Simulation summary

Formula, Symmetry, Case, Functional, Remark, Result
HfPd2Sn, -, "(110) film, about 9 Å thick, with Ti for the outermost Hf", PBEsol, -, density of states within about 0.2 eV of the Fermi energy 0.785 states/eV per atom
La2PAs, P4/mmm, "neutral As vacancy defect (VAs), 32-site supercell, all Δμ = 0 relative to the elemental phases", r2SCAN, doubtful: it includes the strain energy of another functional's geometry, formation enthalpy 3.50 eV
IrSbP, P21/c, "(010) surface, 6.2 Å film", PBEsol, -, γ_surf 1.41 J m-2
Nb3W2Mo(110), P4mm, 9.0 Å slab, HSE12+SOC, doubtful: it includes the strain energy of another functional's geometry, γ_surf 3.01 J m-2
SrCu2Si2, I4/mmm, "Pt substituting for Cu, 1 in 10", LDA, doubtful: it includes the strain energy of another functional's geometry, energy of substitution -1.37 eV
ScGeBiTe4, -, free-standing 2D crystal, SCAN+rVV10, doubtful, valence band maximum below the vacuum level 6.03 eV
BaAu2GeTe4, I222, "substitutional Sn impurity at the Ge site (SnGe), 1/4 substitution", r²SCAN+D3(BJ), -, energy of substitution -0.31 eV
Co3Pt4Ni(100), I4/mmm, 9.4 Å slab, HSE06, -, density of states within about 0.2 eV of the Fermi energy 0.292 states/eV per atom; spin polarization near the Fermi level -16.04 %; max. atomic spin moment m_s 2.661 Bohr magnetons